Relaxed structures from a DFT study of the gas-phase reaction Mo(CO)5 + Si(OH)(OSiH3)3 → MoH(OSi(OSiH3)3)(CO)5; second reactant: a molecular model of a lone silanol, surface modeled: silica

They can include metastable forms and fragments. Learned potentials proposed many of the starting structures.

A free molecule (5 C, 10 H, 1 Mo, 9 O and 4 Si atoms, singlet), relaxed in ωB97X-D3(BJ):
29
pbc="F F F"
Mo 0.393 2.112 -0.964
C 0.184 3.532 0.567
O 0.085 4.289 1.404
C 2.433 2.174 -0.46
O 3.526 2.177 -0.169
C 0.603 0.557 -2.345
O 0.718 -0.241 -3.141
C -1.658 1.711 -1.186
O -2.759 1.475 -1.301
C -0.025 3.638 -2.138
O -0.282 4.541 -2.808
H 1.267 2.694 -2.31
O 0.274 0.795 0.66
Si 0.136 -0.781 0.543
O -1.118 -1.217 -0.429
Si -2.503 -2.044 -0.114
H -3.352 -1.972 -1.329
H -2.21 -3.464 0.205
H -3.229 -1.426 1.027
O -0.133 -1.465 2.004
Si -0.408 -0.77 3.469
H -0.725 -1.858 4.426
H -1.557 0.169 3.396
H 0.795 -0.036 3.938
O 1.478 -1.438 -0.119
Si 1.912 -2.947 -0.594
H 0.722 -3.834 -0.666
H 2.543 -2.855 -1.935
H 2.891 -3.515 0.368
